Simulation summary

PBE run on YLuO3 (space group No. 161), +0.75% uniaxial strain along [11-20] finished: theoretical smallest valence-to-conduction band gap at the same k-point = 4.619 eV